[DFT-PBEsol] InPdPtSc (space group F-43m, cubic), point defect Ge_In, 1 in 8: density of states within about 0.4 eV of the Fermi level = 0.481 states/eV per atom
[DFT-HSE06] Au2NiSc3 (space group P4/mmm, tetragonal), point defect Pt_Ni, 1 in 4: density of states within about 0.4 eV of the Fermi level = 0.515 states/eV per atom
[r2SCAN+SOC] YPt2Zn (space group P4/mmm), neutral Zn-on-Y antisite, 32-atom cell: density of states within about 0.4 eV of the Fermi level = 0.265 states/eV per atom
[DFT-r2SCAN] Ca2Pd3Zn (space group R-3m): density of states within about 0.4 eV of the Fermi level = 0.327 states/eV per atom
[DFT-r2SCAN] PtPd5As (space group P4/mmm), Ga substituting for As, 1 in 4: density of states within about 0.4 eV of the Fermi level = 0.784 states/eV per atom
[DFT (LDA)] MgNi2In4 (space group R-3m), Zn substituting for Ni, 1 in 8: density of states within about 0.4 eV of the Fermi level = 0.449 states/eV per atom
[rev-vdW-DF2] Y2PdAuAl4 (space group Amm2), neutral Y vacancy (next to 10 Al, 2 Au, 3 Pd and 2 Y), 32-atom cell: density of states within about 0.4 eV of the Fermi level = 0.403 states/eV per atom
[DFT-HSE06] TiV2MoN4 (space group P3m1), neutral V vacancy (site 1 of 2), 32-atom cell: density of states within about 0.4 eV of the Fermi level = 0.349 states/eV per atom
[HSEsol] HfIrRhSc (space group F-43m, cubic): density of states within about 0.4 eV of the Fermi level = 0.508 states/eV per atom
[optB88-vdW] Au2Sr3 (space group R-3, rhombohedral), point defect Ag_Au, 1 in 12: density of states within about 0.4 eV of the Fermi level = 0.680 states/eV per atom
[DFT (LDA)] Ge9Sn (space group I-4m2, tetragonal), point defect V_Ge^0 (site 5 of 5), 30-atom cell: density of states within about 0.4 eV of the Fermi level = 0.197 states/eV per atom
[DFT-r2SCAN] IMo3S3 (space group R-3, rhombohedral), point defect Br_I, 1 in 4: density of states within about 0.4 eV of the Fermi level = 0.571 states/eV per atom
[DFT (LDA)] In3MgPd3 (space group R-3m, rhombohedral), point defect Pb_In, 1 in 12: density of states within about 0.4 eV of the Fermi level = 0.417 states/eV per atom
[optB88-vdW] Ca2InZn3 (space group Cm, monoclinic), point defect Ag_In, 1 in 4: density of states within about 0.4 eV of the Fermi level = 0.513 states/eV per atom
[r2SCAN+rVV10] MoTe8Ti2W (space group Pmm2, orthorhombic), point defect Ta_Mo, 1 in 4: density of states within about 0.4 eV of the Fermi level = 0.625 states/eV per atom
[DFT-r2SCAN] InNTi2 MAX phase, point defect Sb_Ti, 1 in 16: density of states within about 0.4 eV of the Fermi level = 0.531 states/eV per atom